Simulation summary

Calculations on NiRu(112̄0) in R3̄m (7.8 Å film) with CHGNet 0.3.0 (machine-learned potential) yield a surface energy of 1.8 J/m2.

Calculations on Sn₂NiAg(101̄0) in P3̄m1 (7.2 Å film) with DFT-PBE yield a surface energy of 0.8 J/m2.